First-principles data

DFT-r2SCAN run on NiMnSnS4 (P2/m) finished: ρ = 4.57 g/cc, energy relative to the most stable decomposition products = 25 meV atom⁻¹, E_coh per atom = 3.92 eV per atom
r²SCAN+rVV10 run on rubidium dichloroiodide (RbICl2) (R-3m) finished: ρ = 3.67 g/cc, energy relative to the most stable decomposition products = 13 meV atom⁻¹, E_coh per atom = 2.54 eV per atom
DFT-r2SCAN run on Li8Fe3Pd9 (P4/mmm) finished: ρ = 7.59 g/cc, energy relative to the most stable decomposition products = 21 meV atom⁻¹, E_coh per atom = 3.50 eV per atom, DOS at the Fermi level = 0.33 per eV per atom
DFT-r2SCAN run on AuCdAl (P4/nmm) finished: ρ = 9.15 g/cc, energy relative to the most stable decomposition products = 15 meV atom⁻¹, E_coh per atom = 3.02 eV per atom, DOS at the Fermi level = 0.34 per eV per atom